Cu(111) with a single adatom, reaction Cu(hfac)2* → Cu(hfac)2(g) at the added Cu atom (originally bonded to 3 Cu), cell area 1.37 nm² / r2SCAN+rVV10 (remark: not checked against measurements; a state may be metastable; crowded by its periodic images) / desorption energy of the etch product: 2.14 eV
NiCl2(10-14), reaction Ni(SMe2)* + 2 Cl* → Ni vacancy + NiCl2(SMe2)(g) at a top Ni atom (originally bonded to 5 Cl), 1.44 nm² cell / RPBE//r2SCAN+rVV10 (remark: not checked against measurements) / desorption energy of the etch product: 1.02 eV